Simulation summary

When CaCu2O3 (C2/c) is calculated with r2SCAN+U, the density is 5.16 g/cm³.

When GaP3N6 (P4_32_12) is calculated with r2SCAN+rVV10, the density is 3.86 g/cm³, the energy above competing phases is -46 meV/atom and the cohesive energy is 4.80 eV/atom.

When HfAl4GeSb (P4/nmm) is calculated with r²SCAN, the density is 5.86 g/cm³, the energy above competing phases is 199 meV/atom, the cohesive energy is 4.01 eV/atom and the states at Fermi level is 0.29 per eV per atom.

We ran r²SCAN on Ti2GaSi (titanium gallium silicide) (Amm2) and found that its density is 5.17 g/cm³, its energy above competing phases is 43 meV/atom, its cohesive energy is 4.86 eV/atom and its states at Fermi level is 0.51 per eV per atom.